At the HSE06 hybrid DFT level, AuAg$_{2}$ [No. 12] (-0.75% equibiaxial strain in (001)) shows a volume of 17.5 Å³ per atom.
At the PET-MAD-S 1.6 (machine-learned potential) level, RuIr2 [I4/mmm] shows a volume of 14.0 Å³ per atom.
According to BEEF-vdW, ZrTi5Zn2In4 [I4mm] has a volume of 18.7 Å³ per atom.
According to HSE06 hybrid DFT, TiMo2CN2 [P3m1] has a volume of 9.9 Å³ per atom.